DFT (PBEsol) predicts that SrCuAgGeS$_{3}$Se [P1, No. 1] (at a pressure of 2 GPa) has a calculated bandgap of 0.64 eV.
DFT (PBEsol) gives Mo8Al3B [P422] a cell volume per atom of 14.3 Å³/atom.
PET-OMat-S (machine-learned potential) gives Co$_{2}$SnGe$_{2}$ [P-3m1, No. 164] an elastic tensor component C$_{44}$ of 41.43 GPa, a Poisson's ratio (Voigt–Reuss–Hill average) of 0.360, an isotropic aggregate V$_{P}$ of 4.474 km s⁻¹, a polycrystalline shear wave velocity of 2.093 km s⁻¹ and a θ$_{D}$^el of 280.1 K.
rVV10 predicts that monoclinic Ba$_{2}$BiSbO$_{6}$ (+3% strain along [100], no Poisson relaxation) has a strain energy per atom of 8.435 meV per atom and a uniaxial tensile stress (negative in compression) of 5.557 GPa.
DFT (r2SCAN) predicts that orthorhombic CsPbBr$_{3}$ [Pnma, No. 62] has an ε$_{∞}$ (isotropic average) of 3.634 and an orientationally averaged refractive index in the long-wavelength limit of 1.906.
SevenNet-0 (machine-learned potential) gives MnN [P-62m, No. 189] (remark: without LO-TO splitting) a maximum zone-center phonon frequency (no LO-TO splitting) of 530 cm^-1.
PET-OMAD-S (machine-learned potential) predicts that ZrTaAu$_{8}$ [Cmmm, No. 65] has a G$_{Hill}$ of 29.02 GPa, a polycrystalline Young's modulus (Hill) of 82.10 GPa, a Poisson's ratio (Voigt–Reuss–Hill average) of 0.415, an isotropic aggregate V$_{P}$ of 3.358 km s⁻¹, a polycrystalline shear wave velocity of 1.281 km s⁻¹ and a θ$_{D}$^el of 167.1 K.
optB86b-vdW predicts that Mg2Ge2PSb3 [C2] has a cell volume per atom of 29.0 Å³/atom.
hybrid DFT (HSE06) gives K$_{4}$InI$_{3}$Br$_{2}$ [C2/m, No. 12] (remark: doubtful: it includes the strain energy of another functional's geometry) an enthalpy of mixing ΔH$_{mix}$ from the I4/m end members K$_{4}$InBr$_{5}$ and K$_{4}$InI$_{5}$ of 7.017 meV per atom.
HISS gives MoZr$_{2}$TiN$_{4}$ [Cmmm, No. 65] a cell volume per atom of 10.7 Å³/atom.
HSEsol predicts that WC-type NbN [P-6m2, No. 187] has a density of electronic states g(E) within roughly 0.2 eV on either side of the Fermi level of 0.035 states/eV per atom.
DFT (LDA) predicts that WPtS$_{2}$Se$_{2}$ [C2/m, No. 12] has a density of electronic states g(E) within roughly 0.4 eV on either side of the Fermi level of 0.395 states/eV per atom.
hybrid DFT (HSE06) predicts that Ca6Se3TeS2 [C2/m] (remark: doubtful: it includes the strain energy of another functional's geometry) has an enthalpy of mixing ΔH$_{mix}$ from the R-3m end members Ca$_{2}$SeTe and Ca$_{2}$SeS of 19.63 meV per atom.
MACE-MPA-0+D3(BJ) (machine-learned potential) predicts that MoN$_{2}$ [P-6m2, No. 187] (ε$_{biax}$ = +2.25% in the (0001) plane) has a strain energy per atom of 11.30 meV per atom and a half-trace of the in-plane stress tensor (compression negative) of 7.427 GPa.
mBEEF gives NiCu$_{2}$Zn [Fm-3m, No. 225] a formation energy of -0.04 eV/atom.
DFT (r2SCAN) gives Ta2Ti4CN2 [C2] a density of electronic states g(E) within roughly 0.2 eV on either side of the Fermi level of 0.638 states/eV per atom.